Compound, Method, Remark, Si-H bond length in the transition state (breaking bond) [angstrom], "Absolute value of the transition-state imaginary frequency, frozen slab [cm⁻¹]", net Bader charge of the adsorbate at the transition state [e], ZPE correction to the forward barrier [eV]
SiH₃I(a) → SiH₂I(a) + H(a) on the (110) face of CsCl-prototype RuSi terminated by both Ru and Si, rev-vdW-DF2, it probably has a faster way to split, 3.25, 483, -0.07, -0.06